DFT results

Rb2HfF6 (P-3m1)
functional: HSE06 hybrid DFT
calculated min. direct gap: 9.30 eV
calculated density: 4.72 g/cm³
energy above the lowest-energy combination of other phases: -17 meV atom⁻¹

YAgSn2Se4 (C2/m, monoclinic)
functional: HSEsol
calculated min. direct gap: 1.27 eV
calculated density: 6.08 g/cm³
energy above the lowest-energy combination of other phases: 63 meV atom⁻¹

PbNb(BF4)F6 (P1, triclinic)
functional: HSE06 hybrid DFT
calculated min. direct gap: 6.34 eV

Cs3SeI (Pnma, orthorhombic)
functional: HSE06 hybrid DFT
calculated min. direct gap: 2.11 eV

K4S5 (Cm, monoclinic)
functional: HSEsol
calculated min. direct gap: 2.68 eV
calculated density: 2.07 g/cm³
energy above the lowest-energy combination of other phases: 57 meV atom⁻¹

Ni2PdCl6 (P21/m, monoclinic)
functional: r²SCAN+rVV10
calculated min. direct gap: 1.38 eV

TeOF2 (Pnma, orthorhombic)
functional: HSE06 hybrid DFT
calculated min. direct gap: 5.16 eV

cobalt trifluoride (Ibam, orthorhombic)
functional: HSE06 hybrid DFT
calculated min. direct gap: 4.10 eV
calculated density: 3.56 g/cm³
measured: CoF3 (R-3c): density 3.89 g/cm³ (293 K)